Calculated properties

| compound | symmetry | theory | volume [Å³/atom] |
|---|---|---|---|
| BiLaRa2O6 | R-3, No. 148 | DFT-r2SCAN | 18 |
| K2TlVTe4 | I-42m | r²SCAN+rVV10 | 35 |